Computed values

Compound; System; Method; Remark; Transition-state destabilisation relative to the clean surface, both energies referenced to the gas (positive = less stable) [eV]
MoOCl4(ads) → MoOCl3(ads) + Cl(ads) on Mo(110) at a Zn precoverage of 14.3 nm⁻²; supercell area of 1.12 nm²; RPBE//rev-vdW-DF2; "DFT didn't follow the whole path; it binds differently on the clean surface; the clean surface's value is doubtful"; 3.40
elementary step N2H4* → NH2NH* + H* on EtCp-covered Ru(0001) (1.3 EtCp nm⁻²); supercell area of 1.59 nm²; r2SCAN+rVV10//rev-vdW-DF2; "the same calculation in rev-vdW-DF2 missed its lab check on clean surfaces' barriers; the clean surface's cell may differ in width"; 0.31